Simulation summary

1. [Au(C₃H₃N₂)₂]⁻ dissolved in water, linear, singlet, ligand bound by 2 ring N; ligand, in any protonation state: imidazole: ωB97M-V/SMD//B3LYP-D4 with no outer waters intrinsic atomic orbital charge on Au 0.43 e, mean intrinsic atomic orbital charge per imidazole ligand -0.72 e